## ZrSiC2 (P63mc)
MACE-MPA-0 (machine-learned potential) results
volume: 13 Å³/atom

## GST124 (R-3m)
PET-MAD-S 1.6 (machine-learned potential) results
volume: 30 Å³/atom